- ZnSiBi2 [I-42d], (103) surface: r2SCAN+rVV10 γ_surf 0.64 J/m²
- rock-salt BaO: DFT (r2SCAN) D_calc 5.98 g/cm3, energy relative to competing phases -511 meV per atom, atomization energy per atom 5.20 eV per atom; vs lab value: density 6.09 g/cm³ (halite, calculated from molar volume), cohesive energy 5.15 eV per atom (from formation heats)
- Ca1 Ga2 Te4 [Cccm, No. 66]: r2SCAN+rVV10 calculated minimum vertical gap between the valence and conduction bands 0.75 eV
- Ni1 V8 [I4/mmm, No. 139]: r2SCAN, quasi-harmonic to first order direction-averaged linear expansion coefficient α_L(300 K) computed with the r2SCAN functional 7.9 ppm/K, mean linear CTE (300–1000 K, r2SCAN) 8.7 ppm/K, average Grüneisen parameter at 300 K (r2SCAN) 1.54, α_V B_T (300 K, r²SCAN) 4.65 MPa/K
- Co1 Fe1 Mn6(201) [P4/mmm, No. 123]: DFT (r2SCAN) WF 4.63 eV
- In3 O6 V1 [Ia-3, No. 206]: DFT (r2SCAN) D_calc 6.57 g/cm3, energy relative to competing phases 45 meV per atom, atomization energy per atom 4.90 eV per atom
- Sr2Al [C2/m]: optB86b-vdW ΔH_f -0.13 eV per atom
- O1 Rh1 Zr3 [Cmcm, No. 63]: hybrid DFT (HSE06) net magnetic moment μ 0.00 μ_B/atom
- Ag1 Al1 Mg2 Te4 [I-4, No. 82]: DD-RSH-CAM with spin-orbit coupling calculated band gap 2.73 eV
- Ga2GeS [I-42d]: HSE06 with spin-orbit coupling where it matters, over all directions average electron effective mass 0.11 m_0
- Al1 B1 F2 O3 Ra1(11-24) [P-62c, No. 190]: DFT (r2SCAN) γ_surf 0.77 J/m²
- MgZnTeSe [P3m1], (20-21) surface: DFT (r2SCAN) γ_surf 0.52 J/m²
- Nb3 P1 [Pm-3n, No. 223]: DFT (r2SCAN) bulk modulus B 197 GPa
- B2 Fe5 Y1(013) [Immm, No. 71]: DFT (r2SCAN) WF 3.86 eV
- CrB-type VB(010) [Cmcm, No. 63]: DFT (PBEsol) γ_surf 4.13 J/m²
- Ge1 S2 [P42/nmc, No. 137]: TASK calculated difference between the minimum direct gap and the fundamental gap with the TASK functional 0.23 eV